Simulation summary

With r²SCAN-D4/SMD//B3LYP-D4, we obtain for OH⁻ attack on a SiH(GeH3)(OH)-GeH3 cluster representing SiGe with Si–Ge bond rupture in aqueous medium (3 further explicit waters, etchant at 1 mol/L, associative path) (remark: this method missed its lab check) a G(reactant complex) − G(separated reactants) at 25 °C of -18.8 kJ mol⁻¹, a ΔG_TS1 referenced to the separate reactants (Si–O bond making and H transfer, T = 25 °C) of 34.8 kJ mol⁻¹, a ΔG of the first intermediate (adduct) vs. separated reactants at 25 °C of 2.0 kJ mol⁻¹, a free energy of the second transition state (Si–Ge bond breaking) relative to the isolated reactants at 25 °C of 15.0 kJ mol⁻¹, a Gibbs energy of the 2nd intermediate with respect to the infinitely separated reactants at 25 °C (bond ruptured, new group attached to the centre) of -28.4 kJ mol⁻¹ and a Gibbs free energy of TS3 (H transfer) relative to the separated reactants at 25 °C of -24.8 kJ mol⁻¹.
With ωB97X-D3(BJ), we obtain for the pre-reactive complex for C6H5NH2 + cyclo-(OSiH2OSiH2) → C6H5NHSiH2OSiH2OH (gas phase) (singlet; second reactant: a molecular model of a siloxane ring of two Si; surface modeled: silica) a r(H–N) of the scissile bond of 1.01 angstrom, a Mayer bond order for the hydrogen–nitrogen bond that undergoes cleavage in the reaction of 0.95, a r(Si–O) of the scissile bond of 1.71 angstrom, a Mayer bond order for the silicon–oxygen bond that undergoes cleavage in the reaction of 0.98, a H–O distance (bond formed in the reaction) of 2.61 angstrom and a H-O MBO (bond formed on reaction) of 0.00.
Calculations on the gas-phase dissociation BH(AsH3)⁺ (rearranged) → BH⁺ + AsH3 with ωB97M-V//ωB97X-D3(BJ) (remark: not checked against measurements) yield a ΔE_diss(0 K) of 3.82 eV.
With RPBE//r²SCAN+rVV10, we obtain for the ligand transfer O* + BBr3 → O-BBr2* + Br*, which hands Br to a top Mo atom (originally bonded to 6 O) on bare α-MoO3(010) (1.29 nm² cell) (remark: not checked against measurements; the slab may be too thin) a product energy with respect to the separated reactants of 1.27 eV.
Calculations on randomly placed Al atoms on Mo sites in Mo2N [I41/amd] (12.0 per 100 lattice sites, or 18% of the Mo sites) with DFT (PBEsol) (remark: the perfect host distorts too; even the perfect host changes shape in PBEsol, so it may not keep this structure) yield a typical Al–Al nearest-neighbor distance of 2.86 angstrom, a typical distance d(Al–N) to the closest N atom of 1.98 angstrom, a typical distance d(Al–Mo) to the closest Mo atom of 2.72 angstrom, a typical N–N nearest-neighbor distance of 2.77 angstrom, a typical distance d(N–Mo) to the closest Mo atom of 2.08 angstrom and a typical Mo–Mo nearest-neighbor distance of 2.71 angstrom.
With r²SCAN+rVV10//rev-vdW-DF2, we obtain for Al(N(CH3)2) adsorbed on Al-terminated θ-CuAl2(001) precovered with 13.7 O per nm² (1.46 nm² cell) (remark: the same calculation in rev-vdW-DF2 missed its lab check on clean surfaces; the surface itself rearranges; the layer rearranges into a lower form than its reference; may include a further rebuilding of the surface) a ΔE_form (ref. Al(s), CH4(g), NH3(g), H2(g)) of 0.23 eV and an adsorption energy penalty vs. the clean surface (positive = weaker binding) of -1.01 eV.
Calculations on an O atom (bonded to 2 Ga and 1 Zn; 3.90 Å from the defect) at interstitial H (charge +1; as a hydroxyl; nearest metals Zn at 2.4 Å, Zn at 2.4 Å, Zn at 2.5 Å, Ga at 2.6 Å and Ga at 2.7 Å) in amorphous GaZnO_x (Ga/Zn = 1/1) with HSE06 on r²SCAN geometries (remark: such values missed their lab check; a learned potential made the glass; includes a lasting rearrangement of the glass) yield a nuclear quadrupole coupling constant C_Q of ¹⁷O of 5.62 MHz.
With PBE0-D3(BJ)//ωB97X-D3(BJ), we obtain for the gas-phase dissociative ionization e⁻ + HfOI2 → HfI2 + O⁺ + 2 e⁻ (remark: not checked against measurements) a thermodynamic threshold energy at 0 K of 21.20 eV.
Calculations on the reaction Si-O + H2O → Si-OH + H-O of one molecule with one Si-O bond in low-density SiO2 glass (at one 1.63 Å bond picked as typical, with the attacked Si bonded to 4 O, and the leaving O to 2 Si at an angle of 127° to the bond) with r²SCAN+rVV10 (remark: the glass is a bond-switching model) yield a ZPE correction to the energy of the reactant complex (relative to the isolated molecule and pristine glass) of 0.05 eV and a zero-point correction to E_TS, with the free gas and the empty glass as reference of 0.03 eV.
With scalar-relativistic LDA, we obtain for a pair of neutral K and I atoms in vacuum (lowest electronic state found, classical scattering by the repulsive part of the potential, by centre-of-mass energy) (remark: not checked against measurements) a transport cross-section σ_tr at E = 100 eV of 5.01 Å², a transport cross-section σ_tr at E = 300 eV of 2.93 Å², a transport cross-section σ_tr at E = 1000 eV of 1.45 Å² and a transport cross-section σ_tr at E = 3000 eV of 0.709 Å².
With ωB97M-V/SMD//B3LYP-D4, we obtain for the aqueous cleavage of the Si-O bond of SiF2-O in the ring SiF2O(SiH2O)3 (a cluster model of SiO2) by OH⁻ (3 further explicit waters, etchant at 1 mol/L, associative path) (remark: this method missed its lab check) an E_el(reactant complex) − E_el(separated reactants) of -38.3 kJ mol⁻¹, an electronic energy of the first transition structure (Si–O formation accompanied by H transfer) measured from the reactants at infinite separation of -38.8 kJ mol⁻¹, an adduct-intermediate electronic energy measured from the reactants at infinite separation of -151.7 kJ mol⁻¹, an electronic energy of TS2 (Si-O bond cleavage) relative to the separated reactants of -78.5 kJ mol⁻¹ and a ΔE_elec of the product complex vs. separated reactants of -140.4 kJ mol⁻¹.
With r²SCAN+rVV10//rev-vdW-DF2, we obtain for NiI2/NiSi(111) with mixed Ni/Si termination (remark: the same calculation in rev-vdW-DF2 missed its lab check on binding energies; some starts fell apart, so it may be short-lived) an adsorption free energy in the harmonic approximation at 200 °C and 10 Pa of -2.79 eV, an adsorption free energy in the harmonic approximation at 300 °C and 10 Pa of -2.52 eV and an adsorption free energy in the harmonic approximation at 400 °C and 10 Pa of -2.25 eV.